DFT results

Crystal & Case & Theory & Remark & Result \\
\hline
Cu(acac)2 adsorbed on Al-terminated θ-CuAl2(001) precovered with 1.6 acac per nm² & 1.83 nm² cell, acac: acetylacetonate & rev-vdW-DF2 & the surface itself rearranges; the layer rearranges into a higher form than its reference, and a lower one may exist; it may split as it lands & Bader charge on the adsorbate (net) -3.53 e; adsorption-induced work function change -0.43 eV; upper end of the adsorbate's harmonic vibrational spectrum 3093 cm^-1 \\
OH adsorbed on Mo(110) with a precoverage of 1.7 (CH$_3$)$_3$CN nm⁻² & lateral cell area: 1.75 nm² & rev-vdW-DF2 & - & Bader charge on the adsorbate (net) -0.65 e; adsorption-induced work function change -0.17 eV; upper end of the adsorbate's harmonic vibrational spectrum 3632 cm^-1 \\
H$_2$O on Si(111) whose top Si atoms each carry one Cl & molecularly adsorbed at 0.87 per nm² & r²SCAN+rVV10 & - & Bader charge on the adsorbate (net, positive for electron loss) -0.01 e; change in vacuum level on adsorption 0.14 eV \\
H2O adsorbed on chlorinated α-Al2O3(0001), with 5.1 terminal Cl and 5.1 bridging OH per nm² & molecularly adsorbed at 0.73 per nm² & r²SCAN+rVV10 & - & Bader charge on the adsorbate (net, positive for electron loss) -0.03 e; change in vacuum level on adsorption -0.51 eV \\
Cu(C$_2$H$_5$)/Cu(111) adsorption system & - & rev-vdW-DF2 & - & Bader charge on the adsorbate (net) 0.01 e; change in work function due to adsorption of one adsorbate per 0.9 nm² -0.22 eV; upper end of the adsorbate's harmonic vibrational spectrum 3004 cm^-1 \\
SiHCl2 adsorbed on Si-terminated C54-TiSi2(111) precovered with 8.8 Br per nm² & 1.36 nm² cell & rev-vdW-DF2 & the surface itself rearranges; the layer rearranges into a higher form than its reference, and a lower one may exist; an adsorbed state may be short-lived; the layer has a lower arrangement that the search missed; the search may have missed a lower arrangement of the layer; may include a further rebuilding of the surface; the layer is metastable & Bader charge on the adsorbate (net) 0.12 e; adsorption-induced work function change -0.01 eV; upper end of the adsorbate's harmonic vibrational spectrum 2184 cm^-1 \\
RuH(PF$_2$)$_2$(PF$_3$)$_2$/Ru(0001) adsorption system & - & rev-vdW-DF2 & a bond is so stretched that an adsorbate may be little more than its pieces; some starts fell apart, so it may be short-lived & Bader charge on the adsorbate (net) -0.45 e; change in work function due to adsorption of one adsorbate per 1.59 nm² 0.39 eV; upper end of the adsorbate's harmonic vibrational spectrum 1343 cm^-1 \\
ZrCp(NMe2)3 adsorbed on bare rutile SnO2(110) & molecularly adsorbed at 0.78 per nm² & r²SCAN+rVV10 & partly dissociated, with a bond stretched by over 18% & Bader charge on the adsorbate (net, positive for electron loss) 0.65 e; change in vacuum level on adsorption -1.84 eV \\
Al(N(CH3)2)(CH3) adsorbed on W(110) & - & rev-vdW-DF2 & - & Bader charge on the adsorbate (net) 0.24 e; change in work function due to adsorption of one adsorbate per 1.14 nm² -0.63 eV; upper end of the adsorbate's harmonic vibrational spectrum 3026 cm^-1 \\
Co(CH$_2$CHCH)/Co(0001) adsorption system & - & rev-vdW-DF2 & - & Bader charge on the adsorbate (net) -0.55 e; change in work function due to adsorption of one adsorbate per 0.85 nm² -0.97 eV; upper end of the adsorbate's harmonic vibrational spectrum 3025 cm^-1 \\
HfCl$_4$ adsorbed on NH$_2$/NH$_3$-terminated GaN(0001), 3 NH$_2$ and 1 NH$_3$ per 4 top Ga atoms & molecularly adsorbed at 0.95 per nm² & r²SCAN+rVV10 & the slab has an unscreened polarization field & Bader charge on the adsorbate (net, positive for electron loss) -0.22 e; change in vacuum level on adsorption 2.43 eV \\
(3-dimethylaminopropyl)dimethylindium adsorbed on bare β-Ga2O3(010) & molecularly adsorbed at 0.73 per nm² & r²SCAN+rVV10 & partly dissociated, with a bond stretched by over 18%; the surface is metastable, as it has a lower form; at best metastable, as a reacted form is lower in r2SCAN+rVV10 & Bader charge on the adsorbate (net, positive for electron loss) 0.41 e; change in vacuum level on adsorption -1.43 eV \\
CCCC adsorbed on Al/Ni-terminated NiAl(110) & - & rev-vdW-DF2 & - & Bader charge on the adsorbate (net) -2.50 e; change in work function due to adsorption of one adsorbate per 0.94 nm² -0.03 eV; upper end of the adsorbate's harmonic vibrational spectrum 1808 cm^-1 \\
CH2NH2 adsorbed on Si-terminated HfSi(210) (axes b < c < a) & - & rev-vdW-DF2 & - & Bader charge on the adsorbate (net) -0.42 e; change in work function due to adsorption of one adsorbate per 1.07 nm² -0.72 eV; upper end of the adsorbate's harmonic vibrational spectrum 3473 cm^-1 \\
CCHC(O)CHCC adsorbed on Rh(211) & - & rev-vdW-DF2 & - & Bader charge on the adsorbate (net) -0.95 e; change in work function due to adsorption of one adsorbate per 1.07 nm² 0.55 eV; upper end of the adsorbate's harmonic vibrational spectrum 3043 cm^-1 \\
MgCp2 adsorbed on fluorinated monoclinic ZrO2(-111), with 18.0 F per nm² & molecularly adsorbed at 0.75 per nm² & r²SCAN+rVV10 & partly dissociated, with a bond stretched by over 18%; the surface is metastable, as it has a lower form; a bond of the surface opens & Bader charge on the adsorbate (net, positive for electron loss) 0.42 e; change in vacuum level on adsorption -0.20 eV \\
acetylacetone (enol) adsorbed on amorphous SiO2 with 4.1 Si-CH3 per nm² & molecularly adsorbed at 0.69 per nm² & r²SCAN+rVV10 & one small patch, and a learned potential made the glass; at best metastable, as a reacted form is lower in r2SCAN+rVV10 & Bader charge on the adsorbate (net, positive for electron loss) 0.01 e; change in vacuum level on adsorption -0.27 eV \\
CH3CC adsorbed on Si-terminated NiSi2(111) & - & rev-vdW-DF2 & - & Bader charge on the adsorbate (net) -1.44 e; change in work function due to adsorption of one adsorbate per 1.15 nm² -0.25 eV; upper end of the adsorbate's harmonic vibrational spectrum 3003 cm^-1 \\
trimethyl(pyrrolidino)silane adsorbed on TiN(111), with a full layer of O in the places of the next N & coverage 1.08 per nm², intact & r²SCAN+rVV10 & an idealized termination; a bond of the surface opens & Bader charge on the adsorbate (net, positive for electron loss) 0.21 e; work function change upon adsorption -2.71 eV \\
SiBr2I adsorbed on Si-terminated ZrSi2(021) (axes c < a < b) & - & rev-vdW-DF2 & - & Bader charge on the adsorbate (net) -0.59 e; change in work function due to adsorption of one adsorbate per 0.92 nm² -0.42 eV; upper end of the adsorbate's harmonic vibrational spectrum 420 cm^-1 \\
Al(CH$_3$CH(CH$_2$)CH$_3$)3Cl surface species on the (Al,Ir)-terminated IrAl(110) facet & - & rev-vdW-DF2 & a bond is so stretched that an adsorbate may be little more than its pieces & Bader charge on the adsorbate (net) -0.29 e; change in work function due to adsorption of one adsorbate per 1.79 nm² -0.55 eV; upper end of the adsorbate's harmonic vibrational spectrum 3012 cm^-1 \\
CF$_3$C(O)CC(CF$_3$)O/Ir(211) adsorption system & - & rev-vdW-DF2 & - & Bader charge on the adsorbate (net) -0.80 e; change in work function due to adsorption of one adsorbate per 1.82 nm² 0.29 eV; upper end of the adsorbate's harmonic vibrational spectrum 1408 cm^-1 \\
CH3C(CH)CH3 adsorbed on Si-terminated TaSi2(10-12) & - & rev-vdW-DF2 & - & Bader charge on the adsorbate (net) -0.74 e; change in work function due to adsorption of one adsorbate per 1.53 nm² -0.64 eV; upper end of the adsorbate's harmonic vibrational spectrum 3030 cm^-1 \\
H$_2$O on clean β-Mo$_2$N(001) & molecularly adsorbed at 0.69 per nm² & r²SCAN+rVV10 & the surface is metastable, as it has a lower form & Bader charge on the adsorbate (net, positive for electron loss) 0.01 e; work function change upon adsorption -0.29 eV \\
Co/Si-terminated CoSi(100) with adsorbed CH$_3$N & - & rev-vdW-DF2 & - & Bader charge on the adsorbate (net) -1.31 e; change in work function due to adsorption of one adsorbate per 1.17 nm² -0.34 eV; upper end of the adsorbate's harmonic vibrational spectrum 2991 cm^-1 \\
aniline adsorbed on bare θ-TaN(0001), ending in Ta & molecularly adsorbed at 1.12 per nm² & r²SCAN+rVV10 & the surface is metastable, as it has a lower form & Bader charge on the adsorbate (net, positive for electron loss) -2.11 e; work function change upon adsorption -1.65 eV \\
CH$_3$N adsorbed on Al-terminated γ-TiAl(110) & - & rev-vdW-DF2 & - & Bader charge on the adsorbate (net) -1.52 e; change in work function due to adsorption of one adsorbate per 1.37 nm² -0.25 eV; upper end of the adsorbate's harmonic vibrational spectrum 2949 cm^-1 \\
N$_2$H$_4$ on monoclinic HfO$_2$(001) after fluorination to 7.6 bridging F per square nanometre & molecularly adsorbed at 0.95 per nm² & r²SCAN+rVV10 & one of several forms of this termination; the surface is metastable, as it has a lower form & Bader charge on the adsorbate (net, positive for electron loss) 0.16 e; change in vacuum level on adsorption -1.21 eV \\
RhCl(PF₃) adsorbed on the Al/Rh termination of RhAl(110) & - & rev-vdW-DF2 & some starts fell apart, so it may be short-lived & Bader charge on the adsorbate (net) -1.25 e; change in work function due to adsorption of one adsorbate per 1.01 nm² 0.45 eV; upper end of the adsorbate's harmonic vibrational spectrum 806 cm^-1 \\
AsH3 adsorbed on Si0.5Ge0.5(100), with OH on each dimer's Si and H on its Ge, on alternate sides of the row & coverage 0.82 per nm², intact & r²SCAN+rVV10 & one random arrangement of the alloy & Bader charge on the adsorbate (net, positive for electron loss) 0.02 e; change in vacuum level on adsorption 0.04 eV \\
SiF$_3$ on Si-terminated tetragonal MoSi$_2$(112) at an initial Si adatom coverage of 7.3 × 10¹⁴ cm⁻² & lateral cell area: 1.24 nm² & rev-vdW-DF2 & the surface itself rearranges; the layer rearranges into a lower form than its reference; the search may have missed a lower arrangement of the layer & Bader charge on the adsorbate (net) -0.27 e; adsorption-induced work function change 0.29 eV; upper end of the adsorbate's harmonic vibrational spectrum 900 cm^-1 \\
Hf(OMe)4 adsorbed on bare monoclinic WO3(001) & molecularly adsorbed at 0.92 per nm² & r²SCAN+rVV10 & partly dissociated, with a bond stretched by over 18% & Bader charge on the adsorbate (net, positive for electron loss) 0.27 e; change in vacuum level on adsorption -0.63 eV \\